DFT results

Formula, Space group, Theory, Maximum local magnetic moment [μB], Magnetization [T], Magnitude of the spin polarisation P at the Fermi energy [%], "Lowest energy among non-FM spin configurations, referenced to FM [meV per magnetic atom]"
orthorhombic Co5MgY12, Immm, DFT-r2SCAN, 1.50, 0.00, 0.00, -21